Calculated properties

According to r²SCAN, SnZn<sub>2</sub>Ca<sub>3</sub> [#65] has a formation energy from the elements of -0.40 eV/atom.

At the r2SCAN+rVV10 level, C<sub>13</sub>H<sub>14</sub>BN<sub>3</sub>O [#1] shows a formation energy from the elements of -0.08 eV/atom.